Calculated properties

orthorhombic B2SiW2 [Pmmn] / r2SCAN meta-GGA / magnetic moment per atom: 0.00 μ_B/atom
BiSbS3 [Pnma] / r2SCAN+rVV10 / average volume per atom: 24.8 A^3/atom
monoclinic Bi2O4Pb [C2/m], (001) facet / r2SCAN+rVV10 / surface formation energy: 0.22 J/m2
hexagonal Ba3IrTe5 [P63/mcm] / r2SCAN meta-GGA / magnetic moment per atom: 0.00 μ_B/atom
hexagonal Lu3N4Y [P63/mmc], (10-10) facet / r2SCAN meta-GGA / surface formation energy: 1.39 J/m2
MgPd2Al [Fm-3m] / r2SCAN meta-GGA / G: 46 GPa / Young modulus: 125 GPa
orthorhombic Cd2GaGe2InN6 [Pna21] / DD-r2SCANH with spin-orbit coupling / DD-r²SCANH E_g(min. direct) − E_g(fundamental): 0.00 eV
Zr4Fe7Si [P-3m1] / r2SCAN meta-GGA / magnetic moment per atom: 1.01 μ_B/atom
tetragonal In2SnTi3 [P4/mmm] / r2SCAN meta-GGA / average volume per atom: 19.3 A^3/atom
orthorhombic InK2NaSb2 [Ibam] / r2SCAN meta-GGA / magnetic moment per atom: 0.00 μ_B/atom
I-copper tungsten sulfide [I-42m] / r2SCAN meta-GGA / average volume per atom: 22.3 A^3/atom
monoclinic O32SiSn2TcZr12 [C2] / r2SCAN meta-GGA / calculated E_g: 1.61 eV
tetragonal I2La2O7Ta2 [P42/m] / r2SCAN meta-GGA / calculated density: 7.27 g/cm3 / decomposition energy (negative if stable): 92 meV per atom / energy of cohesion: 6.56 eV atom⁻¹
triclinic Al8O48OsW11 [P1] / r2SCAN meta-GGA / magnetic moment per atom: 0.00 μ_B/atom
Pt2Bi3 [R-3] / r2SCAN meta-GGA / G: 25 GPa / Young modulus: 67 GPa
hexagonal Ba2NbNiO6 [P63mc] / r2SCAN+U / maximum on-site magnetic moment: 1.67 Bohr magnetons / volume magnetization μ_0M: 0.09 T / min(E_non-FM) − E_FM: 127 meV per magnetic atom